Computed values

DFT (r2SCAN) gives Co2PtCu4 (Imm2, no. 44) a net spin moment of 0.60 μB per atom.

DFT (LDA) gives SnMoS2Te2 (P-6m2) a min. optical phonon freq. at Γ (imag. as negative) of 38.00 1/cm.

DFT (r2SCAN) gives Zr2N2Te (Immm, no. 71) (remark: doubtful) a conduction-band effective mass of 0.40 m_0.

DFT (r2SCAN) gives Mg4IrPtAl2 (P-6m2, no. 187) (at 2 GPa) an a of 4.302 Å, a unit cell dimension c of 8.577 Å, a density ρ of 6.504 g cm⁻³, a mean distance to the closest neighbouring atom of 2.654 Å, a minimum first-shell distance around Al of 2.484 Å and a longest Al bond length in the first coordination shell of 2.484 Å.